Formula	Case	Functional	r_max(Cl–Si), adsorbate-internal bonds [Å]
SiCl₄/CoSi(100) (Co/Si termination, acac precoverage 2.6 × 10¹⁴ cm⁻²)	1.56 nm² cell, acac: acetylacetonate	rev-vdW-DF2	2.04